Computed values

## F-43m InP(110) on R-3c TeO3(11-20)
r2SCAN+rVV10 results
work of separation: 2.82 J/m²
shortest distance across: 1.56 Å
interface dipole: -1.98 eV

## cubic CaTe(100) covered by fcc Cu(100)
r2SCAN+rVV10 results
remark: this method failed a lab check: work of separation
work of separation: 1.12 J/m²

## tetragonal AgInS2(110) covered by tetragonal AgAlSe2(110), lattice match 2
r2SCAN+rVV10 results
work of separation: 1.15 J/m²
shortest distance across: 2.26 Å
interface dipole: 0.03 eV

## substitutional Ga on the Ge site at the PdGe(001)/Ge(111) interface, 1.2×10¹⁴ per cm²
DFT (r2SCAN) results
remark: an idealized interface; this method failed its lab check
electron barrier: 0.22 eV
hole barrier: 0.13 eV

## CsCl-type YbIn(100) covered by NaCl-type HoAs(100)
r2SCAN+rVV10 results
work of separation: 1.37 J/m²
shortest distance across: 2.79 Å
contact potential: 1.15 eV

## fluorite-type NiSi2(111) covered by orthorhombic YF3(101)
r2SCAN+rVV10 results
remark: this method missed its lab check
electronic permittivity of the film along the normal: 2.56

## wurtz-stannite Cu2CdSiS4(110) covered by orthorhombic Ni3B(001)
r2SCAN+rVV10 results
remark: this method failed a lab check: work of separation
work of separation: 1.84 J/m²

## tetragonal BaTiO3(100) covered by orthorhombic CaZrO3(010)
r2SCAN+rVV10 results
work of separation: 2.94 J/m²
shortest distance across: 1.91 Å
interface dipole: -2.13 eV

## amorphous Ti0.9Y0.1O1.95/GaN gate stack
dielectric-dependent PBE0 results
remark: a learned potential made the glass
computed insulator gap: 4.659 eV

## I4/mmm Gd2BiO2(001) on I4/mmm Sr2TiO4(001)
r2SCAN+rVV10 with HSE06 band edges results
remark: this method failed a lab check: a barrier's change between two metals on one substrate; 4f levels left out
electron barrier: -0.20 eV
hole barrier: 3.74 eV

## hexagonal Ta2GaC(0001)/cubic PbTiO3(100) Schottky contact
r2SCAN+rVV10 with HSE06 band edges results
remark: this method failed a lab check: a barrier's change between two metals on one substrate
electron barrier: 0.06 eV
hole barrier: 2.65 eV

## Pm-3m PrHg(110) on P-1 HfZrO4(001) [baddeleyite (001)]
r2SCAN+rVV10 results
remark: this method failed a lab check: work of separation
work of separation: 1.49 J/m²

## tetragonal ZnGeP2(110) on cubic CuCl(110)
r2SCAN+rVV10 with dielectric-dependent hybrid r2SCAN band edges results
remark: this method missed its lab check
valence offset (film less substrate): 0.66 eV
conduction offset (film less substrate): -0.50 eV

## cubic RuAl(110) covered by orthorhombic ScAlN2(010)
r2SCAN+rVV10 results
remark: an idealized interface; this method failed its lab check
inverse interface capacitance with frozen ions: -1.0 m²/F
added equivalent oxide thickness with frozen ions: -0.3 Å

## NbSb deposited on amorphous Al2O3
DFT (r2SCAN) results
remark: a learned potential made the glass; this method failed a lab check: effective work function on HfO₂
effective work function: 4.490 eV

## orthorhombic Ti3B4(001)/cubic ScAuSn(110) Schottky contact
r2SCAN+rVV10 with HSE06 band edges results
remark: this method failed a lab check: a barrier's change between two metals on one substrate
electron barrier: 0.29 eV
hole barrier: -0.14 eV

## monolayer PdSe2 on AuIn2(111)
r2SCAN+rVV10 with HSE06 band edges results
remark: the sheet didn't stay whole; this method failed a lab check: a barrier's change between two contacts, against spectra
electron barrier: 0.721 eV
hole barrier: 1.524 eV

## amorphous Al0.7Ta0.3O1.54N0.17/4H-SiC gate stack
r2SCAN with hybrid band edges results
remark: a learned potential made the glass; this method failed a lab check: barrier for electrons
electron barrier: 0.635 eV

## zircon-type GdVO4(100) on orthorhombic Rb2PtS2(011)
r2SCAN+rVV10 with HSE06 band edges results
remark: 4f levels left out
valence offset (film less substrate): -3.17 eV
conduction offset (film less substrate): -1.12 eV

## hexagonal CdS(0001)A covered by trigonal Ge2As2Te5(0001)
r2SCAN+rVV10 results
work of separation: 0.39 J/m²
shortest distance across: 3.15 Å
interface dipole: -0.52 eV

## BaTiO3/Sr0.5Pb0.5Sn0.75Ti0.25O3 heterojunction on a (001) Sr0.5Pb0.5Sn0.75Ti0.25O3 substrate
a dielectric-dependent hybrid + SOC results
remark: this method failed a lab check: barrier for electrons
electron barrier from the first layer into the second: 1.200 eV

## cubic Laves phase HfMo2(110)/perovskite YScO3(100) Schottky contact
r2SCAN+rVV10 with HSE06 band edges results
remark: this method failed a lab check: a barrier's change between two metals on one substrate
electron barrier: 1.97 eV
hole barrier: 4.34 eV

## interstitial hydrogen segregated at the Y3Si5(0001)/Si(111) interface, 1.3×10¹⁴ per cm²
hybrid DFT (HSE06) results
remark: an idealized interface; the same calculation in r2SCAN failed its lab check
segregation energy (from the interior of Si): -2.60 eV
segregation energy (from the interior of Y3Si5): -0.64 eV
partition energy (inside Y3Si5 less inside Si): -1.95 eV
shift of the electron barrier (doped less clean): -0.01 eV

## P42/nmc HfO2(001) on P4/nmm Ba2OTe(001)
r2SCAN+rVV10 with HSE06 band edges results
valence offset (film less substrate): -2.88 eV
conduction offset (film less substrate): 1.01 eV

## substitutional B on the Si site at the Er3Si5(0001)/Si(111) interface, 1.3×10¹⁴ per cm²
DFT (r2SCAN) results
remark: another sort of site lies lower; the reference site may not be converged; an idealized interface; this method failed its lab check
segregation energy (from the interior of Si): -0.50 eV
segregation energy (from the interior of Er3Si5): 0.05 eV
partition energy (inside Er3Si5 less inside Si): -0.55 eV

## cubic HfPdSn(110) covered by hexagonal Be(0001)
r2SCAN+rVV10 results
shortest distance across: 2.34 Å
interface dipole: 1.25 eV

## amorphous Mg0.8Al0.2O0.67N0.29/GaN gate stack
r2SCAN with hybrid band edges results
remark: a learned potential made the glass
hole barrier: 0.139 eV

## Ti(0001) on top of PbWO4(001)
r2SCAN+rVV10 with HSE06 band edges results
remark: the interface didn't stay intact
electron barrier: 1.08 eV

## N in place of Ge or Si at the interface of Si0.5Ge0.5 on Si(111), 1.95×10¹⁴ per cm²
DFT (r2SCAN) results
remark: another sort of site lies lower; the alloy is an ordered stand-in
energy relative to the main interface site (as an interstitial, in the interface): -0.18 eV
energy relative to the main interface site (in place of Ge, in the first atomic layer of Si0.5Ge0.5): 0.00 eV
energy relative to the main interface site (in place of Si, in the first atomic layer of Si0.5Ge0.5): 0.01 eV
energy relative to the main interface site (in place of Ge, in the interior of Si0.5Ge0.5): 0.26 eV
energy relative to the main interface site (as an interstitial, in the interior of Si0.5Ge0.5): -0.29 eV

## monoclinic Ta2O5(100) covered by orthorhombic Cu3Sn(100)
r2SCAN+rVV10 results
remark: this method failed a lab check: work of separation
work of separation: 0.84 J/m²

## Sr3Pt deposited on amorphous SiO2
r2SCAN with HSE06 band edges results
remark: a learned potential made the glass; doubtful
hole barrier: 6.341 eV

## hexagonal BaAg5(0001)/monoclinic ScAl3N4(010) [wurtzite (11-20)] Schottky contact
r2SCAN+rVV10 with HSE06 band edges results
remark: this method failed a lab check: a barrier's change between two metals on one substrate
electron barrier: 2.27 eV
hole barrier: 2.77 eV